According to LDA, MgCoMn3O8 (P6_3mc) (remark: not the ground state; doubtful: it includes the strain energy of another functional's geometry) has a formation energy of -1.95 eV per atom. According to PBEsol, SrPt4Ag (F-43m) has a formation energy of -0.44 eV per atom.